{"compound": "titanium nickel silicide (Ti3Ni2Si4)", "space_group": "C2/m, no. 12", "method": "r²SCAN+rVV10", "average DOS within approximately ±0.2 eV of the Fermi level [states/eV per atom]": 0.451}
{"compound": "nickel digermanide", "space_group": "Fm-3m, no. 225", "method": "DFT (r2SCAN)", "average DOS within approximately ±0.2 eV of the Fermi level [states/eV per atom]": 0.343, "average v_F [10⁵ m/s]": 8.359}
{"compound": "Sc4Pt2Ag intermetallic", "space_group": "R-3m, no. 166", "method": "TM", "average DOS within approximately ±0.2 eV of the Fermi level [states/eV per atom]": 0.791}
{"compound": "full-Heusler CrCo2Ge", "method": "BEEF-vdW", "average DOS within approximately ±0.2 eV of the Fermi level [states/eV per atom]": 0.569, "average v_F [10⁵ m/s]": 2.089, "spin polarisation of the electronic states near the Fermi level [%]": 99.34, "largest on-site spin moment [Bohr magnetons]": 2.119}
{"compound": "BaGaAl intermetallic", "space_group": "P-6m2, no. 187", "method": "r²SCAN+D3(BJ)-ATM", "average DOS within approximately ±0.2 eV of the Fermi level [states/eV per atom]": 0.577, "average v_F [10⁵ m/s]": 3.336}
{"compound": "Ti4AuC2Sb", "space_group": "P-6m2, no. 187", "method": "MVS", "average DOS within approximately ±0.2 eV of the Fermi level [states/eV per atom]": 0.594}
{"compound": "SrAu2ZnSn", "space_group": "I-4m2", "method": "DFT (PBEsol)", "average DOS within approximately ±0.2 eV of the Fermi level [states/eV per atom]": 0.502, "Hill shear modulus [GPa]": 16.19, "Young's modulus (Voigt–Reuss–Hill average) [GPa]": 45.21, "C11 [GPa]": 87.44, "C12 [GPa]": 53.25, "C13 [GPa]": 74.38}
{"compound": "CaCuSn intermetallic", "space_group": "P4/nmm, no. 129", "system": "(100) facet, t_film = 8.9 Å", "method": "DFT (PBEsol)", "average DOS within approximately ±0.2 eV of the Fermi level [states/eV per atom]": 0.659}
{"compound": "RuZn3 intermetallic", "system": "thin (100)-oriented layer, approx. thickness 7 Å, Cd instead of the outermost Zn", "method": "DFT (r2SCAN)", "average DOS within approximately ±0.2 eV of the Fermi level [states/eV per atom]": 0.365, "spin polarisation of the electronic states near the Fermi level [%]": -13.48, "largest on-site spin moment [Bohr magnetons]": 0.960}
{"compound": "cesium fluoride (CsF2)", "space_group": "I4/mmm, no. 139", "system": "(001) facet, t_film = 17.8 Å", "method": "vdW-DF3-opt1", "average DOS within approximately ±0.2 eV of the Fermi level [states/eV per atom]": 0.506}
{"compound": "ordered Sr1.5Ca0.5Zn(110)", "space_group": "P4/mmm, no. 123", "system": "t_film = 8.2 Å", "method": "hybrid DFT (HSE06)", "remark": "doubtful", "average DOS within approximately ±0.2 eV of the Fermi level [states/eV per atom]": 0.796}
{"compound": "SrLa4Se5", "space_group": "I4/mmm", "system": "(110) surface, 9.1 Å film", "method": "hybrid DFT (HSE06)", "average DOS within approximately ±0.2 eV of the Fermi level [states/eV per atom]": 0.376}